First-principles data

[r²SCAN] tetragonal Ni4Pt (space group I4/m, tetragonal), -4.5% [110] uniaxial strain: lowest optical phonon at the zone centre (negative if imaginary) = 157.6 cm⁻¹
[r²SCAN] trigonal Zn3HgCd2S6 (space group P3m1, trigonal): electron effective mass = 0.16 m_e